RuO4* → RuO3* + O* on Ru(0001) precovered with 5.9 O/nm², A = 1.02 nm²; r2SCAN+rVV10//rev-vdW-DF2 (remark: the same calculation in rev-vdW-DF2 missed its lab check on clean surfaces' barriers; no saddle was found on the path); maximum energy along the proposed reaction path, relative to the gas-phase reactant: -4.13 eV
MoCl5* → MoCl4* + Cl* on Mo(110) precovered with 10.7 Si/nm², A = 1.12 nm²; RPBE//rev-vdW-DF2 (remark: no saddle, as the path falls straight to the products); maximum energy along the proposed reaction path, relative to the gas-phase reactant: -1.14 eV